Calculated properties

Task: estimate the r2SCAN meta-GGA result for TiWSi (space group Pnma).
Answer: bulk modulus B 208 GPa

Task: estimate the r2SCAN meta-GGA result for a neutral Al vacancy in Hf2AlC MAX phase (space group P63/mmc).
Answer: change in total supercell magnetisation on introducing a vacancy 0.00 Bohr magnetons

Q: What does r2SCAN0 give for SrNiZr7O16 (space group #1) (remark: the magnetic order is undecided)?
A: The maximum local magnetic moment is 1.72 Bohr magnetons and the μ_0M is 0.07 T.

Task: estimate the r2SCAN meta-GGA result for Ca5Sb3 (space group P63/mcm).
Answer: bulk modulus B 39 GPa

Q: What does r2SCAN meta-GGA give for the (100) surface plane of ThPt2Ge2 (space group #129)?
A: The vacuum work function is 4.21 eV.

Task: estimate the r2SCAN meta-GGA result for the (101) surface plane of GdPd2O4 (space group #88).
Answer: γ_surf 1.50 J/m²

Q: What does r2SCAN meta-GGA give for Ti2GaC MAX phase (space group #194)?
A: The net spin moment is 0.00 Bohr magnetons per atom.

Task: estimate the r2SCAN meta-GGA result for Bi2ZrO5 (space group #62).
Answer: net spin moment 0.00 Bohr magnetons per atom